DFT results

Calculations on Bi2MnFeO6 (space group R3) with PBE yield a net spin moment of 0.71 μ_B/atom.

Calculations on PtNi2 (space group Immm) (-3% uniaxial strain along [100], other dimensions held) with PBEsol yield a net spin moment of 0.55 μ_B/atom.